{"compound": "monoclinic ordered Ge0.6Sn0.4S0.6Te0.4", "space_group": "No. 8", "method": "HSE06 hybrid DFT", "theoretical minimum vertical band gap [eV]": 0.444}
{"compound": "rhombohedral ordered Mg0.25Cd0.75S0.5Se0.5", "space_group": "No. 160", "system": "+3% (0001) biaxial strain", "method": "DFT (PBEsol)", "theoretical minimum vertical band gap [eV]": 0.228}